We ran DFT (r2SCAN) on Mg₁₅Ti₁₆RuO₄₈ in R3 and found that its formation energy is -3.15 eV/atom.
We ran DFT (LDA) on Zr₅CN₄ in R-3m and found that its formation energy is -1.91 eV/atom.